Relaxed structures from a DFT study of these cases:
- a Si dangling bond (backed by three C) with As in place of the Si near the interface of nitrided SiO2 on the polar faces of 4H-SiC
- a Si dangling bond (backed by three C) near the interface of nitrided SiO2 on the polar faces of 4H-SiC

They can include metastable forms and reference structures, such as a clean host or a free molecule. Learned potentials proposed many of the starting structures, and made any amorphous part.

A periodic cell (AsC83H2N13O62Si121, charge -2), relaxed in r2SCAN:
282
Lattice="11.0972 0 0 -0.4268 11.089 0 -0.4669 -0.38 26.8402" pbc="T T T"
C 7.984 0.695 0.544
C 2.019 2.057 0.718
C 3.288 7.285 0.702
C 0.207 7.945 0.694
C 10.125 2.941 0.799
C 6.338 6.518 0.764
N 5.001 1.381 0.92
C 1.213 5.054 0.864
N 8.369 8.788 0.89
N 5.398 9.561 0.859
N 2.446 10.246 0.94
N 10.538 10.968 0.903
N 7.085 3.606 0.966
N 4.188 4.285 0.975
N 9.248 5.82 1.003
Si 9.719 1.143 1.315
Si 5.023 7.855 1.288
Si 1.994 8.546 1.341
Si 10.043 9.284 1.305
Si 7.091 10.013 1.258
Si 1.572 0.32 1.373
Si 6.685 1.894 1.364
Si 3.753 2.584 1.369
Si 0.756 3.332 1.428
Si 8.772 4.124 1.443
Si 5.84 4.776 1.44
Si 2.937 5.516 1.434
Si 8.05 7.078 1.413
Si 4.141 10.758 1.373
Si -0.159 6.244 1.477
C 9.679 1.13 3.217
C 4.991 7.772 3.203
C 1.99 8.496 3.236
C 10.124 9.232 3.212
C 7.128 10.03 3.188
C 1.578 0.378 3.254
C 6.706 1.857 3.251
C 3.71 2.589 3.261
C 0.743 3.33 3.296
C 8.829 4.085 3.306
C 5.855 4.827 3.303
C 2.879 5.563 3.299
C -0.122 6.285 3.325
C 7.975 7.054 3.281
C 4.143 10.731 3.256
Si 6.276 0.14 3.872
Si 3.288 0.865 3.889
Si 0.299 1.594 3.887
Si 8.405 2.351 3.88
Si 5.425 3.088 3.901
Si 2.455 3.826 3.914
Si 10.543 4.561 3.921
Si 7.558 5.327 3.921
Si 4.584 6.058 3.907
Si 1.588 6.785 3.902
Si 9.686 7.535 3.905
Si 6.704 8.295 3.862
Si 3.708 9.007 3.862
Si 0.719 9.74 3.875
Si 8.843 10.481 3.851
C 6.284 0.131 5.782
C 3.297 0.867 5.79
C 0.309 1.603 5.781
C 8.421 2.344 5.784
C 5.439 3.088 5.793
C 2.454 3.829 5.8
C 10.556 4.562 5.804
C 7.564 5.318 5.806
C 4.586 6.058 5.797
C 1.594 6.784 5.799
C 9.695 7.531 5.797
C 6.702 8.277 5.772
C 3.719 8.997 5.776
C 0.734 9.73 5.776
C 8.845 10.475 5.758
Si 1.587 0.365 6.399
Si 9.698 1.104 6.394
Si 6.715 1.853 6.412
Si 3.733 2.595 6.412
Si 0.743 3.329 6.407
Si 8.839 4.077 6.405
Si 5.857 4.819 6.422
Si 2.882 5.557 6.415
Si -0.122 6.298 6.41
Si 7.984 7.045 6.418
Si 5.003 7.778 6.417
Si 2.014 8.507 6.418
Si 10.123 9.254 6.412
Si 7.137 9.991 6.403
Si 4.148 10.724 6.411
C 1.587 0.363 8.285
C 9.693 1.102 8.28
C 6.71 1.859 8.308
C 3.735 2.601 8.296
C 0.74 3.334 8.294
C 8.832 4.085 8.283
C 5.852 4.819 8.316
C 2.881 5.56 8.3
C -0.129 6.305 8.292
C 7.984 7.042 8.317
C 4.997 7.776 8.315
C 2.009 8.509 8.322
C 10.122 9.257 8.312
C 7.131 9.991 8.305
C 4.144 10.723 8.314
Si -0.114 -0.108 8.939
Si 7.988 0.625 8.938
Si 5.002 1.363 8.94
Si 2.036 2.078 8.893
Si 10.099 2.836 8.874
Si 7.135 3.59 8.937
Si 1.167 5.091 8.898
Si 9.271 5.803 8.936
Si 6.275 6.546 8.948
Si 8.415 8.77 8.943
Si 4.148 4.325 8.952
Si 3.292 7.279 8.961
Si 0.296 8.02 8.953
Si 5.425 9.494 8.952
Si 2.433 10.231 8.955
C 10.091 2.838 10.727
C -0.107 -0.096 10.85
C 7.989 0.63 10.836
C 4.997 1.366 10.838
C 2.044 2.071 10.757
C 7.139 3.599 10.835
C 1.166 5.105 10.764
C 9.273 5.802 10.841
C 6.276 6.548 10.85
C 8.414 8.781 10.842
C 4.148 4.328 10.866
C 3.284 7.271 10.867
C 0.282 8.02 10.864
C 5.415 9.486 10.856
C 2.425 10.226 10.868
Si 0.734 3.334 11.169
Si 9.707 1.148 11.443
Si 6.706 1.871 11.444
Si 8.868 4.062 11.445
Si 7.99 7.053 11.447
Si 1.599 0.396 11.51
Si 3.704 2.595 11.47
Si 5.869 4.822 11.483
Si 2.843 5.544 11.496
Si -0.117 6.277 11.495
Si 4.989 7.757 11.502
Si 1.988 8.492 11.492
Si 10.12 9.278 11.482
Si 7.118 9.995 11.462
Si 4.14 10.725 11.47
C 0.74 3.32 12.898
C 9.731 1.171 13.345
C 6.685 1.886 13.319
C 8.02 7.042 13.307
C 7.122 10.031 13.344
C 3.692 2.608 13.382
C 8.908 4.046 13.37
C 5.908 4.83 13.406
C 2.827 5.498 13.438
C 4.947 7.71 13.417
C 1.964 8.485 13.387
C 10.115 9.31 13.4
C 4.142 10.708 13.366
C 1.599 0.415 13.501
C -0.12 6.246 13.453
Si 6.255 0.165 13.949
Si 0.361 1.825 13.927
Si 8.411 2.355 13.923
Si 2.222 3.732 13.913
Si -0.369 4.378 13.914
Si 7.669 5.32 13.933
Si 3.679 8.984 13.932
Si 3.338 0.885 14.005
Si 5.422 3.125 13.992
Si 9.692 7.576 13.955
Si 8.818 10.56 13.957
Si 4.548 5.955 14.062
Si 1.571 6.728 14.082
Si 0.718 9.75 14.079
As 6.705 8.251 14.262
C 0.74 3.294 15.219
O 3.636 0.965 15.643
O 8.389 2.19 15.572
O 7.952 5.442 15.558
O 3.493 8.939 15.566
O 8.556 10.733 15.601
N 6.302 0.406 15.704
O 4.553 5.684 15.715
N 9.52 7.767 15.679
N 5.379 3.101 15.764
N 0.742 9.431 15.838
N 1.633 6.793 15.877
Si 7.924 0.754 16.195
Si 5.057 1.46 16.294
H 0.724 3.271 16.309
Si 2.138 8.436 16.297
Si 8.989 6.317 16.437
Si 5.012 4.492 16.734
O 10.355 5.442 16.74
Si -0.616 8.772 16.706
Si 0.614 6.258 17.188
O 6.121 5.166 17.729
O 0.034 7.687 17.744
O 7.921 0.872 17.78
O 3.917 3.932 17.843
O 8.222 6.777 17.76
O 2.597 8.424 17.832
O 9.757 9.682 17.841
O 4.905 1.512 17.919
Si 6.874 6.349 18.523
O 1.164 5.659 18.621
O 5.951 7.674 18.697
O 0.279 0.649 18.827
Si 3.997 2.587 18.754
O 2.511 1.991 18.971
Si 10.008 10.469 19.221
Si 7.621 0.387 19.278
O 6.029 10.341 19.33
Si 2.468 8.856 19.364
O 2.075 10.425 19.386
Si 1.718 0.742 19.572
Si 5.536 8.837 19.747
O 9.002 -0.238 19.798
O 7.432 5.814 19.938
Si 0.679 6.381 20.031
O 3.946 8.78 20.006
O 7.406 1.736 20.14
O 10.136 6.221 20.121
O 1.432 7.841 20.105
O 4.621 2.8 20.223
O -0.379 9.811 20.563
Si 8.799 5.524 20.756
O 8.92 3.893 20.865
O 6.229 8.446 21.146
O 1.405 0.872 21.171
Si 7.912 2.709 21.345
O 1.181 5.655 21.395
Si 5.121 2.612 21.746
Si 0.204 10.677 21.833
O 6.54 3.387 21.903
O 5.443 1.072 22.153
O 8.563 6.138 22.22
O 7.594 10.421 22.158
O 8.646 1.833 22.494
Si 6.604 9.203 22.51
O 10.516 0.044 22.772
O 3.974 3.113 22.75
O 1.264 9.912 22.79
Si 8.961 0.326 23.012
Si 1.279 5.784 23.003
O 5.305 9.809 23.246
O 2.324 6.932 23.441
Si 5.283 0.24 23.539
O 1.829 4.374 23.538
Si 7.724 6.602 23.502
O 7.334 8.158 23.453
O 6.392 5.698 23.663
O -0.116 6.119 23.731
O 3.718 0.233 23.853
Si 3.175 3.657 24.041
Si 2.037 10.365 24.156
O 8.61 -0.002 24.568
O 4.58 7.311 24.647
O 6.146 0.867 24.771
O 4.196 4.675 24.769
Si 5.289 5.862 24.83
O 8.631 6.527 24.811
Si 2.986 7.525 24.788
O 2.584 9.066 24.912
O 1.501 0.135 25.111
O 2.633 2.528 25.057
Si 10.121 6.041 25.11
O -0.064 2.145 25.194
O 8.273 2.356 25.337
O 9.977 4.455 25.443
Si 7.603 0.857 25.535
Si 1.41 1.65 25.695
Si 9.734 2.901 25.834
O 2.531 6.706 26.113
O -0.29 7.142 26.114
O 6.116 5.882 26.202
H 0.794 4.682 26.615

A periodic cell (AsC83H2N13O62Si121), relaxed in r2SCAN:
282
Lattice="11.0972 0 0 -0.4268 11.089 0 -0.4669 -0.38 26.8402" pbc="T T T"
C 7.986 0.701 0.546
C 2.026 2.059 0.714
C 3.286 7.288 0.696
C 0.208 7.948 0.687
C 10.129 2.939 0.797
C 6.341 6.515 0.756
N 5.005 1.377 0.925
C 1.215 5.058 0.865
N 8.374 8.786 0.888
N 5.405 9.566 0.867
N 2.45 10.249 0.943
N 10.543 10.97 0.898
N 7.094 3.607 0.972
N 4.193 4.284 0.974
N 9.25 5.824 1.007
Si 9.729 1.135 1.309
Si 5.027 7.852 1.282
Si 1.994 8.55 1.333
Si 10.046 9.288 1.297
Si 7.104 10.007 1.256
Si 1.577 0.324 1.362
Si 6.681 1.902 1.353
Si 3.757 2.588 1.363
Si 0.764 3.332 1.426
Si 8.776 4.135 1.432
Si 5.842 4.776 1.437
Si 2.944 5.514 1.427
Si 8.049 7.076 1.405
Si 4.139 10.757 1.363
Si -0.158 6.249 1.467
C 9.684 1.133 3.214
C 6.71 1.856 3.244
C 4.994 7.772 3.199
C 1.992 8.496 3.231
C 10.126 9.238 3.211
C 7.129 10.028 3.186
C 1.578 0.378 3.251
C 3.713 2.591 3.26
C 0.746 3.333 3.293
C 8.831 4.087 3.299
C 5.856 4.827 3.303
C 2.882 5.563 3.295
C -0.119 6.287 3.318
C 7.98 7.056 3.28
C 4.142 10.733 3.25
Si 8.838 10.486 3.846
Si 6.277 0.139 3.879
Si 3.287 0.869 3.893
Si 0.3 1.604 3.886
Si 8.407 2.352 3.89
Si 5.426 3.089 3.9
Si 2.454 3.828 3.914
Si 10.547 4.56 3.923
Si 7.557 5.328 3.922
Si 4.583 6.062 3.906
Si 1.591 6.786 3.909
Si 9.69 7.538 3.906
Si 6.699 8.297 3.861
Si 3.71 9.005 3.864
Si 0.722 9.738 3.874
C 6.276 0.137 5.782
C 3.291 0.872 5.788
C 0.301 1.606 5.778
C 8.412 2.35 5.784
C 5.433 3.093 5.789
C 2.448 3.833 5.797
C 10.549 4.568 5.802
C 7.558 5.324 5.803
C 4.581 6.063 5.794
C 1.588 6.79 5.799
C 9.689 7.536 5.793
C 6.695 8.282 5.77
C 3.712 9.003 5.773
C 0.727 9.735 5.773
C 8.836 10.479 5.754
Si 1.582 0.37 6.398
Si 9.69 1.109 6.394
Si 6.707 1.859 6.416
Si 3.728 2.599 6.411
Si 0.736 3.334 6.408
Si 8.834 4.083 6.407
Si 5.853 4.824 6.421
Si 2.876 5.562 6.415
Si -0.127 6.303 6.411
Si 7.979 7.05 6.418
Si 4.995 7.783 6.417
Si 2.008 8.513 6.421
Si 10.118 9.258 6.41
Si 7.129 9.998 6.405
Si 4.142 10.728 6.412
C 1.585 0.365 8.28
C 9.691 1.105 8.274
C 6.707 1.863 8.307
C 3.734 2.603 8.291
C 0.737 3.337 8.29
C 8.828 4.089 8.28
C 5.849 4.822 8.311
C 2.879 5.562 8.295
C -0.132 6.309 8.288
C 7.982 7.046 8.312
C 4.993 7.778 8.31
C 2.007 8.512 8.321
C 10.119 9.261 8.306
C 7.128 9.995 8.302
C 4.141 10.727 8.311
Si -0.116 -0.105 8.935
Si 7.987 0.629 8.935
Si 4.998 1.367 8.94
Si 2.035 2.079 8.889
Si 10.094 2.838 8.868
Si 7.132 3.593 8.937
Si 4.145 4.327 8.949
Si 1.164 5.095 8.892
Si 9.268 5.806 8.934
Si 6.273 6.548 8.946
Si 8.412 8.773 8.941
Si 5.421 9.495 8.948
Si 3.289 7.28 8.958
Si 0.293 8.022 8.952
Si 2.431 10.236 8.955
C 10.088 2.837 10.719
C -0.108 -0.096 10.843
C 7.989 0.634 10.834
C 4.994 1.367 10.837
C 2.046 2.07 10.752
C 7.139 3.599 10.833
C 1.166 5.107 10.754
C 9.271 5.803 10.838
C 6.276 6.547 10.844
C 8.415 8.781 10.837
C 4.148 4.33 10.86
C 3.282 7.272 10.866
C 0.28 8.019 10.863
C 5.415 9.485 10.851
C 2.425 10.23 10.869
Si 0.733 3.335 11.157
Si 9.71 1.145 11.44
Si 6.702 1.874 11.444
Si 8.867 4.066 11.441
Si 7.986 7.054 11.444
Si 1.591 0.396 11.506
Si 3.706 2.601 11.467
Si 5.867 4.825 11.484
Si 2.846 5.543 11.492
Si -0.12 6.277 11.491
Si 4.992 7.754 11.502
Si 1.986 8.496 11.491
Si 10.118 9.282 11.481
Si 7.119 9.995 11.462
Si 4.142 10.727 11.467
C 0.737 3.329 12.882
C 9.73 1.175 13.341
C 6.686 1.891 13.315
C 8.018 7.045 13.301
C 7.118 10.036 13.339
C 3.691 2.612 13.378
C 8.906 4.049 13.363
C 5.906 4.836 13.402
C 2.824 5.502 13.432
C -0.122 6.252 13.448
C 4.944 7.717 13.413
C 1.964 8.488 13.378
C 10.113 9.314 13.393
C 4.139 10.714 13.36
C 1.594 0.418 13.501
Si 0.362 1.841 13.907
Si 8.409 2.36 13.933
Si 2.215 3.736 13.898
Si -0.371 4.383 13.909
Si 7.668 5.325 13.934
Si 3.675 8.989 13.937
Si 6.255 0.172 13.953
Si 3.336 0.89 14.016
Si 5.424 3.132 13.998
Si 9.688 7.581 13.964
Si 8.812 10.563 13.954
Si 4.545 5.959 14.063
Si 1.57 6.734 14.091
Si 0.717 9.747 14.079
As 6.703 8.265 14.255
C 0.739 3.302 15.205
O 3.64 0.972 15.643
O 8.392 2.192 15.574
O 7.953 5.45 15.552
O 3.486 8.954 15.563
O 8.561 10.74 15.592
N 6.303 0.413 15.7
O 4.548 5.682 15.706
N 9.508 7.777 15.677
N 5.378 3.107 15.761
N 0.735 9.434 15.83
N 1.636 6.801 15.871
Si 7.927 0.755 16.203
Si 5.06 1.468 16.305
H 0.724 3.277 16.294
Si 2.134 8.445 16.305
Si 8.989 6.321 16.441
Si 5.013 4.499 16.741
O 10.361 5.447 16.71
Si -0.623 8.78 16.709
Si 0.615 6.26 17.186
O 6.126 5.175 17.72
O 0.032 7.689 17.734
O 7.92 0.869 17.783
O 3.916 3.935 17.84
O 8.228 6.775 17.764
O 2.595 8.428 17.832
O 9.755 9.692 17.838
O 4.909 1.52 17.922
Si 6.877 6.353 18.53
O 1.164 5.66 18.613
O 5.958 7.678 18.696
O 0.283 0.651 18.831
Si 3.997 2.594 18.762
O 2.515 1.993 18.975
Si 10.01 10.473 19.226
Si 7.622 0.387 19.287
O 6.028 10.343 19.334
Si 2.471 8.857 19.37
O 2.078 10.425 19.385
Si 1.722 0.743 19.577
Si 5.538 8.838 19.749
O 9.004 -0.238 19.803
O 7.435 5.811 19.941
Si 0.684 6.378 20.03
O 3.949 8.776 20.007
O 7.409 1.738 20.145
O 10.143 6.218 20.12
O 1.433 7.838 20.102
O 4.627 2.813 20.225
O -0.377 9.807 20.564
Si 8.805 5.523 20.756
O 8.928 3.894 20.871
O 6.231 8.444 21.149
O 1.413 0.866 21.178
Si 7.919 2.711 21.349
O 1.193 5.65 21.392
Si 5.128 2.617 21.746
Si 0.208 10.671 21.833
O 6.548 3.385 21.914
O 5.436 1.073 22.154
O 8.573 6.142 22.221
O 7.59 10.427 22.164
O 8.653 1.836 22.503
Si 6.603 9.204 22.509
O 10.523 0.038 22.779
O 3.983 3.119 22.756
O 1.262 9.902 22.796
Si 8.968 0.326 23.005
Si 1.293 5.781 22.996
O 5.304 9.807 23.252
O 2.347 6.921 23.442
Si 5.277 0.237 23.533
Si 7.728 6.61 23.495
O 7.335 8.164 23.461
O 1.83 4.372 23.551
O 6.395 5.704 23.665
O -0.1 6.127 23.731
O 3.715 0.228 23.867
Si 3.183 3.661 24.04
Si 2.035 10.357 24.156
O 8.62 0.009 24.573
O 4.589 7.318 24.694
O 6.137 0.867 24.776
O 4.198 4.68 24.782
Si 5.296 5.861 24.829
O 8.634 6.531 24.811
Si 2.991 7.523 24.789
O 2.573 9.059 24.93
O 1.503 0.129 25.123
O 2.647 2.532 25.069
Si 10.126 6.049 25.093
O -0.056 2.156 25.206
O 8.267 2.366 25.347
Si 7.598 0.864 25.513
O 9.983 4.467 25.459
Si 1.422 1.651 25.679
Si 9.733 2.909 25.819
O 2.526 6.702 26.118
O -0.288 7.144 26.117
O 6.132 5.863 26.206
H 0.793 4.684 26.615

A periodic cell (AsC83H2N13O62Si121, charge +2), relaxed in r2SCAN:
282
Lattice="11.0972 0 0 -0.4268 11.089 0 -0.4669 -0.38 26.8402" pbc="T T T"
C 7.987 0.701 0.543
C 2.027 2.057 0.713
C 6.337 6.512 0.749
C 3.282 7.279 0.68
C 0.215 7.939 0.674
C 10.13 2.939 0.793
N 5.007 1.376 0.926
C 1.216 5.053 0.863
N 8.379 8.784 0.892
N 5.407 9.567 0.868
N 2.453 10.251 0.944
N 10.545 10.97 0.901
N 7.096 3.606 0.974
N 4.194 4.28 0.975
N 9.25 5.823 1.01
Si 7.106 10.012 1.242
Si 9.728 1.137 1.299
Si 6.683 1.9 1.344
Si 5.031 7.858 1.274
Si 1.998 8.559 1.328
Si 10.05 9.292 1.286
Si 1.579 0.328 1.354
Si 3.756 2.584 1.355
Si 0.764 3.326 1.419
Si 8.778 4.131 1.424
Si 5.842 4.771 1.431
Si 2.945 5.506 1.422
Si 8.053 7.075 1.399
Si 4.142 10.761 1.356
Si -0.155 6.242 1.46
C 9.687 1.132 3.212
C 6.712 1.855 3.243
C 4.992 7.771 3.194
C 1.996 8.493 3.225
C 10.129 9.235 3.21
C 7.131 10.026 3.184
C 4.144 10.732 3.25
C 1.58 0.376 3.251
C 3.714 2.589 3.259
C 0.747 3.331 3.291
C 8.833 4.086 3.297
C 5.856 4.825 3.303
C 2.883 5.561 3.293
C -0.118 6.284 3.315
C 7.979 7.054 3.279
Si 8.84 10.488 3.836
Si 6.279 0.14 3.871
Si 3.289 0.869 3.887
Si 0.301 1.604 3.879
Si 8.409 2.352 3.882
Si 5.427 3.086 3.893
Si 2.455 3.825 3.908
Si 10.549 4.557 3.916
Si 7.558 5.324 3.915
Si 4.584 6.06 3.898
Si 1.593 6.783 3.901
Si 9.693 7.535 3.897
Si 6.701 8.297 3.851
Si 3.713 9.008 3.859
Si 0.725 9.74 3.868
C 6.276 0.137 5.781
C 3.29 0.872 5.787
C 0.301 1.606 5.777
C 8.413 2.349 5.783
C 5.432 3.091 5.789
C 2.448 3.833 5.797
C 10.549 4.567 5.801
C 7.557 5.322 5.802
C 4.58 6.062 5.792
C 1.588 6.789 5.797
C 9.688 7.535 5.791
C 6.694 8.28 5.769
C 3.711 9.004 5.772
C 0.728 9.735 5.772
C 8.838 10.478 5.752
Si 1.583 0.37 6.393
Si 9.691 1.109 6.385
Si 6.708 1.858 6.408
Si 3.728 2.598 6.407
Si 0.738 3.333 6.403
Si 8.836 4.081 6.399
Si 5.852 4.82 6.412
Si 2.876 5.56 6.408
Si -0.126 6.3 6.402
Si 7.979 7.046 6.404
Si 4.994 7.781 6.405
Si 2.009 8.51 6.415
Si 10.12 9.255 6.4
Si 7.13 9.997 6.391
Si 4.141 10.729 6.404
C 1.585 0.367 8.279
C 9.691 1.106 8.274
C 6.706 1.863 8.308
C 3.732 2.604 8.291
C 0.737 3.338 8.29
C 8.827 4.09 8.281
C 5.847 4.821 8.309
C 2.878 5.564 8.295
C -0.133 6.31 8.288
C 7.98 7.046 8.31
C 4.991 7.78 8.309
C 2.006 8.513 8.322
C 10.121 9.262 8.303
C 7.128 9.996 8.3
C 4.139 10.73 8.31
Si -0.113 -0.103 8.93
Si 7.988 0.632 8.92
Si 4.996 1.37 8.936
Si 2.034 2.081 8.887
Si 10.096 2.84 8.864
Si 7.132 3.594 8.932
Si 4.143 4.326 8.945
Si 1.164 5.095 8.889
Si 9.27 5.804 8.918
Si 6.27 6.543 8.925
Si 3.287 7.279 8.946
Si 0.294 8.022 8.947
Si 8.417 8.773 8.919
Si 5.417 9.5 8.927
Si 2.429 10.239 8.951
C 10.088 2.84 10.719
C -0.106 -0.093 10.84
C 7.992 0.641 10.838
C 4.993 1.37 10.836
C 2.045 2.073 10.754
C 7.14 3.601 10.833
C 1.167 5.112 10.756
C 9.276 5.802 10.841
C 6.274 6.546 10.839
C 8.419 8.782 10.831
C 5.415 9.491 10.848
C 4.147 4.331 10.859
C 3.278 7.273 10.873
C 0.281 8.021 10.861
C 2.425 10.234 10.868
Si 0.734 3.339 11.158
Si 9.719 1.15 11.439
Si 6.696 1.88 11.445
Si 8.867 4.061 11.442
Si 7.99 7.049 11.388
Si 4.991 7.759 11.449
Si 7.124 10.001 11.406
Si 1.592 0.401 11.506
Si 3.703 2.604 11.468
Si 5.861 4.817 11.481
Si 2.845 5.538 11.496
Si -0.113 6.283 11.494
Si 1.983 8.505 11.492
Si 10.129 9.288 11.476
Si 4.135 10.738 11.465
C 0.736 3.337 12.885
C 9.733 1.182 13.338
C 6.688 1.892 13.315
C 8.03 7.037 13.286
C 7.122 10.05 13.337
C 3.691 2.617 13.379
C 8.907 4.05 13.366
C 5.904 4.834 13.399
C 2.824 5.507 13.434
C 4.939 7.719 13.43
C 1.965 8.49 13.376
C 10.116 9.318 13.388
C 4.137 10.721 13.358
C 1.593 0.422 13.501
C -0.123 6.258 13.452
Si 0.367 1.847 13.912
Si 8.41 2.359 13.942
Si 2.214 3.738 13.905
Si -0.369 4.388 13.923
Si 7.658 5.301 13.939
Si 3.655 9.015 13.949
Si 6.236 0.192 13.967
Si 3.33 0.899 14.023
Si 5.42 3.128 14.01
Si 9.71 7.594 13.977
As 6.715 8.27 13.984
Si 8.842 10.577 13.961
Si 4.539 5.929 14.082
Si 1.572 6.738 14.104
Si 0.721 9.754 14.087
C 0.739 3.304 15.208
O 7.932 5.484 15.541
O 3.64 0.971 15.643
O 8.392 2.191 15.578
O 3.481 8.95 15.566
O 8.544 10.738 15.582
N 6.3 0.412 15.701
O 4.552 5.678 15.714
N 9.465 7.803 15.675
N 5.38 3.107 15.765
N 0.728 9.428 15.825
N 1.635 6.802 15.872
Si 7.923 0.76 16.22
Si 5.053 1.471 16.321
H 0.724 3.275 16.297
Si 2.127 8.443 16.322
Si 8.977 6.333 16.451
O 10.354 5.46 16.674
Si -0.635 8.793 16.718
Si 5.016 4.495 16.765
Si 0.608 6.258 17.19
O 6.133 5.177 17.724
O 0.016 7.687 17.718
O 7.91 0.863 17.791
O 3.914 3.929 17.845
O 8.219 6.78 17.768
O 2.589 8.425 17.839
O 9.747 9.706 17.835
O 4.907 1.521 17.93
O 1.151 5.655 18.607
Si 6.873 6.354 18.554
O 5.952 7.678 18.699
O 0.281 0.652 18.833
Si 3.993 2.592 18.781
O 2.513 1.99 18.979
Si 10.007 10.478 19.237
Si 7.614 0.384 19.306
O 6.021 10.34 19.337
Si 2.465 8.856 19.384
O 2.074 10.423 19.382
Si 1.719 0.741 19.586
O 8.999 -0.241 19.807
Si 5.532 8.836 19.761
O 7.438 5.813 19.955
Si 0.681 6.368 20.038
O 3.943 8.769 20.014
O 10.142 6.211 20.119
O 1.423 7.831 20.096
O 7.406 1.739 20.151
O 4.63 2.817 20.234
O -0.377 9.803 20.564
Si 8.81 5.518 20.769
O 8.929 3.891 20.876
O 1.412 0.86 21.185
O 6.231 8.439 21.155
Si 7.922 2.709 21.358
O 1.201 5.638 21.392
Si 5.133 2.616 21.757
Si 0.208 10.663 21.838
O 6.552 3.383 21.925
O 5.433 1.068 22.156
O 8.585 6.141 22.233
O 7.583 10.428 22.165
O 8.659 1.832 22.507
Si 6.601 9.203 22.515
O 10.523 0.026 22.784
O 3.988 3.119 22.764
O 1.263 9.892 22.799
Si 8.97 0.321 23.004
Si 1.304 5.774 22.995
O 5.3 9.802 23.258
O 2.362 6.913 23.438
Si 5.272 0.233 23.534
Si 7.734 6.616 23.5
O 7.336 8.166 23.468
O 1.832 4.369 23.563
O 6.404 5.705 23.671
O -0.087 6.133 23.73
O 3.713 0.221 23.877
Si 3.188 3.658 24.046
Si 2.032 10.35 24.158
O 8.622 0.008 24.575
O 4.594 7.315 24.72
O 6.132 0.866 24.779
O 4.201 4.679 24.794
Si 5.301 5.856 24.828
O 8.642 6.541 24.821
Si 2.997 7.523 24.781
O 2.563 9.051 24.942
O 1.501 0.122 25.13
O 2.654 2.53 25.08
Si 10.132 6.048 25.082
O -0.054 2.156 25.205
O 8.264 2.372 25.35
Si 7.596 0.868 25.5
O 9.988 4.471 25.465
Si 1.423 1.647 25.67
Si 9.733 2.91 25.808
O 2.527 6.694 26.12
O -0.275 7.148 26.116
O 6.138 5.855 26.212
H 0.793 4.677 26.612
